Simulation summary

Q: What does rSCAN give for 4H-ZnS (space group P63mc)?
A: The calculated E_g (direct) is 2.807 eV.
Experimentally, it has a band gap of 3.85 eV (4H).

Task: estimate the DFT (PBE) result for CuPt-ordered GaAlAs2 (space group R3m) (-1.5% uniaxial strain along [1-100]) (remark: without LO-TO splitting).
Answer: highest-frequency Γ mode without LO–TO splitting 352 1/cm